DFT results

formula  symmetry  system  theory  remark  calculated band gap [eV]
(110)-oriented NiCuAl2 surface  P4/mmm, #123  d_slab = 6.1 Å  HSE06  -  0.00
ZnSnAsSb  Cc, #9  -  HLE16  doubtful: the gap is so narrow that the bands may be crossed or inverted  0.02
(11-20)-oriented BaTlAs surface  P3m1, #156  d_slab = 6.9 Å  HISS+SOC  -  0.98
Fe4CoGa  P4/mmm  (101) surface, 10.8 Å film  N12  -  0.00